We ran PBEsol on rescaled r²SCAN geometries (VASP) on O on C's site at the triple Shockley stacking fault (5,3) on (0001) in SiC (P63mc) (4H polytype, Zhdanov numbers counted towards the Si face, charge 0, relative to its cubic site in the bulk) (remark: not checked against measurements; a lower structure may be missing) and found that its E_site at d = 0.9 Å from the fault center (cation-face side, cubic layer) is -0.382 eV, its segregation energy E_seg (negative if favorable) in locally cubic stacking, 1.6 Å from the fault center on the anion-face side is -0.613 eV and its segregation energy E_seg (negative if favorable) in locally cubic stacking, 4.1 Å from the fault center on the anion-face side is -0.644 eV. We ran PBEsol on rescaled r²SCAN geometries (VASP) on O on P's site at the intrinsic stacking fault on (111) in cubic AlP (F-43m) (q = +1, with respect to the same defect in the bulk on the polar fault's low-energy side) (remark: not checked against measurements; uncertain by about 0.005 eV from the potential step across the fault) and found that its relative defect energy ΔE at a hexagonal (h) site 0.4 Å from the fault mid-plane towards the anion-polar face is 0.011 eV and its site energy at 2.8 Å from the fault center toward the cation face (hexagonal stacking) is -0.032 eV.